First-principles data

rev-vdW-DF2 gives Ti(CH₃)₂Cl₂/γ-TiAl(110) (Al-terminated) a shortest Ti-Ti bond length at the adsorbate/surface interface of 2.71 Å, a shortest adsorbate-to-substrate Ti–Al bond distance of 2.73 Å, a shortest adsorbate-to-substrate C–Al bond distance of 2.15 Å, a shortest adsorbate-to-substrate Cl–Al bond distance of 2.37 Å, a Ti–C bond length in the adsorbate of 2.34 Å and a Ti–Cl bond length in the adsorbate of 2.46 Å. rev-vdW-DF2 gives adsorbed Ti(C₂H₅)Br₃ on Al-terminated Al₃Ti(110) a shortest Ti-Ti bond length at the adsorbate/surface interface of 2.76 Å, a shortest adsorbate-to-substrate Ti–Al bond distance of 2.77 Å, a shortest adsorbate-to-substrate Br–Al bond distance of 2.50 Å, a shortest adsorbate-to-substrate C–Al bond distance of 2.15 Å, a largest Ti-Br bond length inside the adsorbate of 2.65 Å and a Ti–C bond length in the adsorbate of 2.40 Å. rev-vdW-DF2 predicts that TiI₃ adspecies on the Si termination of C54 TiSi₂(111) has a shortest Ti-Ti bond length at the adsorbate/surface interface of 2.67 Å, a shortest adsorbate-to-substrate Ti–Si bond distance of 2.69 Å, a shortest adsorbate-to-substrate I–Ti bond distance of 3.08 Å, a shortest adsorbate-to-substrate I–Si bond distance of 2.90 Å and a largest Ti-I bond length inside the adsorbate of 2.90 Å.